Calculated properties

wurtzite GaN in P63mc, Fe on Ga's site next to interstitial Li, in its lowest form at each charge by HSE06 hybrid DFT (remark: not checked against measurements) → lowest principal value of the elastic dipole (positive if it expands the crystal) (charge 0) 7.7 eV, middle principal value of the elastic dipole (positive if it expands the crystal) (charge 0) 9.1 eV, highest principal value of the elastic dipole (positive if it expands the crystal) (charge 0) 9.8 eV